crystal	space group	theory	result
ScNi2B2	No. 15	DFT-r2SCAN	abs(CQ) for Ni 9.34 MHz; highest ν_NQR(Ni) 5.39 MHz; electric field gradient Vzz at B 0.96 ×10²¹ V/m²; B quadrupolar asymmetry parameter ηQ 0.60; abs(CQ) for B 0.943 MHz; highest ν_NQR(B) 0.499 MHz
MgNi3Si6	No. 166	DFT-r2SCAN	enthalpy of formation -0.35 eV per atom
K7SrBi2B15O30	No. 155	r²SCAN shifted to the HSE06 gap	ordinary-ray index of refraction at a wavelength of 589 nm 1.61; RI at 589 nm (along c) 1.62
YNbO2(SeO3)2	No. 64	r²SCAN shifted to the HSE06 gap	index of refraction along a at a wavelength of 589 nm 2.19; refractive index along the b axis at 589 nm 2.03; RI at 589 nm (along c) 1.95
kolbeckite (ScPO4·2H2O)	-	DFT-r2SCAN	splitting of the top two valence bands 0.00 eV
Ta4Mo	No. 139	DFT-r2SCAN	shortest Ta–Mo bond length 2.79 Å; minimum Ta–Ta interatomic distance 2.84 Å
Hf2Ti3N4	No. 164	DFT-r2SCAN	cell volume per atom 11.5 Å³ per atom
Ti3TaMn2	No. 123	DFT-r2SCAN	stiffness matrix element C11 226 GPa; stiffness matrix element C12 79.7 GPa; stiffness matrix element C13 84.8 GPa; stiffness matrix element C33 188 GPa; stiffness matrix element C44 42.6 GPa; stiffness matrix element C66 33.6 GPa
Zr9Al4O3	P63/mmc	DFT-r2SCAN	ρλ product along the least favorable axis 37.4 ×10⁻¹⁶ Ω m²
Ca3Au4In4	No. 71	DFT-r2SCAN	ρλ product along the least favorable axis 24.0 ×10⁻¹⁶ Ω m²
Ca(HSeO3)2·H2O	P-1	DFT-HSE06	theoretical smallest direct gap 5.92 eV; theoretical energy gap including spin-orbit interaction 5.85 eV
Ag3Al5	No. 8	DFT-r2SCAN	volume-normalized absorption cross section of a small nanosphere in water (400–700 nm) 6.7 μm²/μm³; volume-normalized absorption cross section of a small nanosphere in water (700–1350 nm) 1.8 μm²/μm³